Computed values

At the r²SCAN with semicore states level, an In atom (bonded to 5 O at 2.07 to 2.28 Å) in a-InGaO (In:Ga = 3:1) (quenched structure 6, no defects) (remark: such values missed their lab check, which had only other elements; a learned potential made the glass) shows a ¹¹⁵In NQCC (C_Q) of -284 MHz.
At the LAK on r²SCAN geometries level, an In atom (bonded to 6 O at 2.11 to 2.39 Å) in amorphous phase of In-Ga-Zn-O with 1:3:2 cation stoichiometry (quenched structure 8, no defects) (remark: such values missed their lab check, which had only other elements; a learned potential made the glass; the sign means little, as η is near 1) shows a ¹¹⁵In NQCC (C_Q) of 250 MHz.
At the HSE06 on r²SCAN geometries level, an In atom (bonded to 6 O; 3.84 Å from the defect) at an O vacancy with one H 2.7 Å away (charge -1; as H on metal; the missing O was bonded to 3 In; the metals nearest to the vacant site are Ga at 1.6 Å, In at 2.1 Å, In at 2.1 Å, In at 2.2 Å and In at 3.9 Å) in amorphous phase of In-Ga-Zn-O with 10:1:1 cation stoichiometry (remark: such values missed their lab check, which had only other elements; a learned potential made the glass; it may ionize in a larger cell; metals trap two of the electrons, and in HSE06 such forms are almost never as stable as charge +1) shows a ¹¹⁵In NQCC (C_Q) of 183 MHz.
At the r²SCAN level, an In atom (neighbours O at 2.10, 2.14, 2.17, 2.19, 2.35 and 2.43 Å; nearest metal Ga at 2.87 Å; 2.62 Å from the defect) at interstitial H (charge +1; as a hydroxyl; nearest metals Zn at 2.3 Å, In at 2.6 Å, In at 2.6 Å, In at 2.6 Å and In at 3.0 Å) in amorphous phase of In-Ga-Zn-O with 3:1:1 cation stoichiometry (remark: such values missed their lab check, which had only other elements; a learned potential made the glass; the structure isn't a minimum in HSE06; includes a lasting rearrangement of the glass) shows a ¹¹⁵In NQCC (C_Q) of -237 MHz and a quadrupolar asymmetry of 0.70.
According to LAK on r²SCAN geometries, an In atom (bonded to 6 O; 2.48 Å from the defect) at interstitial H (charge +1; as a hydroxyl; nearest metals In at 2.5 Å, Zn at 2.6 Å, In at 2.6 Å, Zn at 2.7 Å and Zn at 2.8 Å) in amorphous phase of In-Ga-Zn-O with 2:1:3 cation stoichiometry (remark: such values missed their lab check, which had only other elements; a learned potential made the glass) has a ¹¹⁵In NQCC (C_Q) of -159 MHz.
According to LAK on r²SCAN geometries, an In atom (bonded to 6 O; 2.54 Å from the defect) at interstitial H (charge +1; as a hydroxyl; nearest metals Ga at 2.3 Å, Ga at 2.5 Å, In at 2.5 Å, Ga at 2.6 Å and Ga at 3.0 Å) in a-InGaO (In:Ga = 1:5) (remark: such values missed their lab check, which had only other elements; a learned potential made the glass) has a ¹¹⁵In NQCC (C_Q) of 70 MHz.
At the HSE06 on r²SCAN geometries level, an In atom (bonded to 6 O; to 5 O without the defect; 2.75 Å from the defect) at interstitial H (charge -1; as a hydroxyl; nearest metals Ga at 2.5 Å, Ga at 2.6 Å, Ga at 2.6 Å, In at 2.8 Å and In at 2.8 Å) in amorphous In-Ga-Zn oxide (In:Ga:Zn = 3:2:1) (remark: such values missed their lab check, which had only other elements; a learned potential made the glass; it may ionize in a larger cell; metals trap two of the electrons, and in HSE06 such forms are almost never as stable as charge +1; includes a lasting rearrangement of the glass) shows a ¹¹⁵In NQCC (C_Q) of 192 MHz.
According to LAK on r²SCAN geometries, an In atom (bonded to 6 O; 3.81 Å from the defect) at an O vacancy holding two H (charge 0; as two H on metals; the missing O was bonded to 2 In and 2 Ga; nearest metals In at 1.9 Å, Ga at 2.1 Å, In at 2.1 Å, Ga at 2.9 Å and Ga at 3.4 Å) in amorphous In-Ga oxide (In:Ga = 2:1) (remark: such values missed their lab check, which had only other elements; a learned potential made the glass; includes a lasting rearrangement of the glass) has a ¹¹⁵In NQCC (C_Q) of 125 MHz.
At the LAK on r²SCAN geometries level, an In atom (bonded to 6 O at 2.06 to 2.41 Å) in amorphous phase of In-Ga-Zn-O with 2:1:2 cation stoichiometry (quenched structure 5, no defects) (remark: such values missed their lab check, which had only other elements; a learned potential made the glass) shows a ¹¹⁵In NQCC (C_Q) of 228 MHz.
At the r²SCAN level, an In atom (bonded to 6 O; 3.89 Å from the defect) at an O vacancy with one H 4.2 Å away (charge -1; as H on metal; the missing O was bonded to 1 In and 2 Ga; the metals nearest to the vacant site are Zn at 1.7 Å, In at 1.8 Å, In at 2.3 Å, In at 2.4 Å and Ga at 3.5 Å) in amorphous phase of In-Ga-Zn-O with 4:1:1 cation stoichiometry (remark: such values missed their lab check, which had only other elements; a learned potential made the glass; metals trap two of the electrons, and in HSE06 such forms are almost never as stable as charge +1) shows a ¹¹⁵In NQCC (C_Q) of 234 MHz and a quadrupolar asymmetry of 0.49.
At the r²SCAN with semicore states level, an In atom (bonded to 6 O at 2.05 to 2.27 Å) in a-InZnO (In:Zn = 1:2) (quenched structure 6, no defects) (remark: such values missed their lab check, which had only other elements; a learned potential made the glass) shows a ¹¹⁵In NQCC (C_Q) of 174 MHz.
At the LAK on r²SCAN geometries level, an In atom (with a share of the trapped electrons; neighbours O at 2.13, 2.21, 2.28 and 2.43 Å; H at 2.22 Å; nearest metal In at 2.73 Å; 1.96 Å from the defect) at an O vacancy holding one H (charge -1; as H on metal; the missing O was bonded to 3 In and 1 Ga; nearest metals In at 2.0 Å, Ga at 2.1 Å, In at 2.2 Å, In at 2.2 Å and Zn at 3.3 Å) in amorphous phase of In-Ga-Zn-O with 3:1:2 cation stoichiometry (remark: such values missed their lab check, which had only other elements; a learned potential made the glass; it may ionize in a larger cell; metals trap two of the electrons, and in HSE06 such forms are almost never as stable as charge +1) shows a ¹¹⁵In NQCC (C_Q) of -364 MHz and a quadrupolar asymmetry of 0.38.
According to HSE06 on r²SCAN geometries, an In atom (bonded to 6 O; 3.95 Å from the defect) at an O vacancy holding one H (charge -1; as H on metal; the missing O was bonded to 3 In; nearest metals In at 1.8 Å, In at 2.1 Å, In at 2.7 Å, In at 3.5 Å and In at 3.6 Å) in a-InZnO (In:Zn = 2:1) (remark: such values missed their lab check, which had only other elements; a learned potential made the glass; it may ionize in a larger cell; metals trap two of the electrons, and in HSE06 such forms are almost never as stable as charge +1) has a ¹¹⁵In NQCC (C_Q) of -179 MHz.
According to HSE06 on r²SCAN geometries, an In atom (bonded to 5 O; 3.33 Å from the defect) at interstitial H (charge -1; as H on metal; nearest metals In at 2.0 Å, In at 2.1 Å, In at 2.4 Å, In at 2.8 Å and In at 3.3 Å) in amorphous In2O3 (remark: such values missed their lab check, which had only other elements; a learned potential made the glass; usually not the lowest form at this charge) has a ¹¹⁵In NQCC (C_Q) of 221 MHz.
At the HSE06 on r²SCAN geometries level, an In atom (bonded to 6 O; 3.69 Å from the defect) at interstitial H (charge -1; as H on metal; nearest metals Ga at 1.6 Å, In at 1.9 Å, Ga at 2.9 Å, Ga at 3.3 Å and In at 3.6 Å) in a-InGaO (In:Ga = 1:2) (remark: such values missed their lab check, which had only other elements; a learned potential made the glass; usually not the lowest form at this charge) shows a ¹¹⁵In NQCC (C_Q) of 109 MHz.
According to r²SCAN, an In atom (bonded to 4 O; 2.62 Å from the defect) at interstitial H (charge +1; as a hydroxyl; nearest metals Ga at 2.5 Å, In at 2.6 Å, In at 2.7 Å, Ga at 2.9 Å and Zn at 3.0 Å) in amorphous phase of In-Ga-Zn-O with 1:1:2 cation stoichiometry (remark: such values missed their lab check, which had only other elements; a learned potential made the glass) has a ¹¹⁵In NQCC (C_Q) of -264 MHz and a quadrupolar asymmetry of 0.30.
At the LAK on r²SCAN geometries level, an In atom (bonded to 6 O at 2.11 to 2.54 Å) in a-InZnO (In:Zn = 5:1) (quenched structure 5, no defects) (remark: such values missed their lab check, which had only other elements; a learned potential made the glass) shows a ¹¹⁵In NQCC (C_Q) of -251 MHz.
At the LAK on r²SCAN geometries level, an In atom (bonded to 5 O at 2.05 to 2.39 Å) in amorphous phase of In-Ga-Zn-O with 5:1:6 cation stoichiometry (quenched structure 6, no defects) (remark: such values missed their lab check, which had only other elements; a learned potential made the glass) shows a ¹¹⁵In NQCC (C_Q) of -118 MHz.
According to r²SCAN, an In atom (bonded to 5 O; 3.77 Å from the defect) at an O vacancy with one H 2.3 Å away (charge -1; as H on metal; the missing O was bonded to 2 In and 2 Zn; the metals nearest to the vacant site are Zn at 1.6 Å, In at 1.8 Å, Zn at 1.9 Å, In at 2.3 Å and Ga at 3.4 Å) in amorphous InGaZnO4 (cooled at 270 K/ps) (remark: such values missed their lab check, which had only other elements; a learned potential made the glass; it may ionize in a larger cell; metals trap two of the electrons, and in HSE06 such forms are almost never as stable as charge +1; the sign means little, as η is near 1) has a ¹¹⁵In NQCC (C_Q) of -264 MHz and a quadrupolar asymmetry of 0.98.
According to LAK on r²SCAN geometries, an In atom (bonded to 6 O; 3.94 Å from the defect) at an O vacancy holding one H (charge -1; as H on metal; the missing O was bonded to 1 In and 3 Zn; nearest metals Zn at 1.9 Å, Zn at 2.0 Å, Zn at 2.1 Å, In at 2.6 Å and Zn at 3.1 Å) in a-InZnO (In:Zn = 1:5) (remark: such values missed their lab check, which had only other elements; a learned potential made the glass; metals trap two of the electrons, and in HSE06 such forms are almost never as stable as charge +1) has a ¹¹⁵In NQCC (C_Q) of 200 MHz.
According to LAK on r²SCAN geometries, an In atom (bonded to 5 O; 3.64 Å from the defect) at an O vacancy (charge 0; the missing O was bonded to 2 Ga; nearest metals Ga at 1.7 Å, Ga at 1.7 Å, Zn at 2.7 Å, Ga at 2.9 Å and Zn at 3.1 Å) in amorphous In-Ga-Zn oxide (In:Ga:Zn = 1:4:1) (remark: such values missed their lab check, which had only other elements; a learned potential made the glass) has a ¹¹⁵In NQCC (C_Q) of 125 MHz.
According to r²SCAN with semicore states, an In atom (bonded to 6 O at 2.15 to 2.20 Å) in amorphous In-Ga-Zn oxide (In:Ga:Zn = 5:1:3) (defect-free, quenched sample 5) (remark: such values missed their lab check, which had only other elements; a learned potential made the glass) has a ¹¹⁵In NQCC (C_Q) of 113 MHz.
According to r²SCAN, an In atom (bonded to 5 O; 2.45 Å from the defect) at an O vacancy (charge +2; the missing O was bonded to 1 In and 3 Zn; nearest metals Zn at 2.0 Å, Zn at 2.0 Å, In at 2.4 Å, Zn at 2.5 Å and Zn at 2.9 Å) in amorphous phase of In-Ga-Zn-O with 1:3:6 cation stoichiometry (remark: such values missed their lab check, which had only other elements; a learned potential made the glass) has a ¹¹⁵In NQCC (C_Q) of -189 MHz and a quadrupolar asymmetry of 0.65.
At the r²SCAN level, an In atom (with a share of the trapped electrons; neighbours O at 2.12, 2.18, 2.25 and 2.54 Å; nearest metal Zn at 3.33 Å; 2.82 Å from the defect) at interstitial H (charge -1; as a hydroxyl; nearest metals Ga at 2.3 Å, In at 2.7 Å, In at 2.8 Å, In at 3.1 Å and Ga at 3.2 Å) in amorphous phase of In-Ga-Zn-O with 2:3:1 cation stoichiometry (remark: such values missed their lab check, which had only other elements; a learned potential made the glass; it may ionize in a larger cell; metals trap two of the electrons, and in HSE06 such forms are almost never as stable as charge +1; the sign means little, as η is near 1) shows a ¹¹⁵In NQCC (C_Q) of 217 MHz and a quadrupolar asymmetry of 0.95.